Calculated properties

| formula | space group | system | functional | result |
|---|---|---|---|---|
| wurtzite GaN | P63mc | Fe on Ga's site next to interstitial F, charge -1, spin 5/2, about Cs symmetry, nucleus: N with 3 Ga at 1.90 to 1.99 Å and 1 Fe at 2.04 Å, 2.04 Å from the atom with the most spin, mean of 2 alike | PBEsol on HSE06 geometries | ¹⁴N isotropic hyperfine coupling constant 5.81 MHz; dipolar hyperfine coupling T of ¹⁴N (A∥ = A_iso + 2T) 1.38 MHz; C_Q(¹⁴N) -0.84 MHz; Voronoi atomic spin population ρ 0.191 electrons |
| wurtzite AlN | P6₃mc, hexagonal | Zr_Al–Y_Al center, charge 0, spin 1/2, about Cs symmetry, nucleus: N with 2 Al at 1.82 Å, 1 Zr at 2.14 Å and 1 Y at 2.17 Å, 2.14 Å from the atom with the most spin | HSE06 hybrid DFT | ¹⁴N isotropic hyperfine coupling constant -2.42 MHz; dipolar hyperfine coupling T of ¹⁴N (A∥ = A_iso + 2T) 2.27 MHz; C_Q(¹⁴N) -1.22 MHz; EFG asymmetry (V_xx − V_yy)/V_zz 0.56; Voronoi atomic spin population ρ 0.070 electrons; spin-up minus spin-down s occupation in the atom's PAW sphere -0.001 electrons |
| h-BN | P63/mmc | C on N's site next to Si on B's site, at the measured lattice, charge +1, spin 1/2, about Cs symmetry, nucleus: N with 2 B at 1.44 to 1.45 Å and 1 Si at 1.67 Å, 2.76 Å from the atom with the most spin, mean of 2 alike | HSE06 hybrid DFT | ¹⁴N isotropic hyperfine coupling constant 1.92 MHz; dipolar hyperfine coupling T of ¹⁴N (A∥ = A_iso + 2T) 1.09 MHz; C_Q(¹⁴N) -1.32 MHz; EFG asymmetry (V_xx − V_yy)/V_zz 0.24; Voronoi atomic spin population ρ 0.016 electrons; spin-up minus spin-down s occupation in the atom's PAW sphere 0.001 electrons |